Simulation summary

At the DFT-HSE06 level, magnesium in an interstitial position in tetragonal PbTiO3 shows a distance from the Mg atom to its nearest neighbour, O (charge +2) of 1.93 Å and a distance from the Mg atom to its nearest neighbour, O (charge +1) of 1.93 Å.
At the DD-RSH-CAM level, a magnesium-on-zirconium substitution in HfZrO4 (P-1, triclinic) (atomically ordered alloy) shows a distance from the Mg atom to its nearest neighbour, O (charge -2) of 2.03 Å and a displacement of the Mg atom from the lattice site (charge -2) of 0.09 Å.
At the DFT-HSE06 level, a magnesium-on-zinc substitution in ZnInGaO4 (R3m, rhombohedral) (remark: this charge state isn't settled) shows a distance from the Mg atom to its nearest neighbour, O (charge +2) of 1.92 Å, a displacement of the Mg atom from the lattice site (charge +2) of 0.38 Å, a distance from the Mg atom to its nearest neighbour, O (charge 0) of 1.99 Å and a displacement of the Mg atom from the lattice site (charge 0) of 0.07 Å.
According to DD-RSH-CAM, a magnesium-on-cerium substitution in cubic CeO2 (remark: this charge state isn't settled) has a distance from the Mg atom to its nearest neighbour, O (charge 0) of 2.05 Å, a displacement of the Mg atom from the lattice site (charge 0) of 0.51 Å, a distance from the Mg atom to its nearest neighbour, O (charge -2) of 2.36 Å and a displacement of the Mg atom from the lattice site (charge -2) of 0.03 Å.
At the DFT-HSE06 level, magnesium in an interstitial position in HfSiO4 (I41/amd, tetragonal) shows a distance from the Mg atom to its nearest neighbour, O (charge +2) of 1.90 Å and a distance from the Mg atom to its nearest neighbour, O (charge 0) of 1.86 Å.